When Hf on Ag's site in Ag (Fm-3m) is calculated with PBEsol (remark: this method missed its lab check), the relaxation volume is 4.0 Å³, the dE_f/dε for biaxial strain in the (111) plane, tension positive is -33 meV/% and the strain derivative of the defect formation energy under uniaxial tension along [100] is -5 meV/%. When vacant O site near the junction of HfO2 with the (001) surface of Si (Si(001)/a-HfO2, lower interface (#2), 5.2 Å into the HfO2, bonded to 3 Hf) is calculated with r2SCAN (remark: one site in one model; the defect moves or rebonds away from this site; a nearby site is lower; a lower structure may be missing; the same calculation in HSE06 missed its lab check), the effective electron correlation energy, U_eff, of the defect in charge state +1 is -0.52 eV. We ran r2SCAN+rVV10 on HfCl4 adsorbed on a bare NiO(100) slab (0.73 intact molecules per nm²) (remark: no Hubbard U) and found that its net Bader charge of the adsorbate is -0.11 e, its adsorption-induced vacuum level shift is 0.47 eV and its magnitude of the net Hirshfeld spin moment on the adsorbate is 0.01 μB. When the reaction PhSH → S* + C6H5* + H* (in which further bonds part too; PhSH = benzenethiol) on bare (110) face of tungsten (A = 1.13 nm², P = 10 Pa) is calculated with transition-state theory on optB88-vdW//r2SCAN+rVV10 (remark: r2SCAN+rVV10 missed its lab check on sticking probabilities; a lower path may exist; with estimated vibrations), the log10 of the rate constant from the adsorbed state in s⁻¹ at 250 °C is 9.3.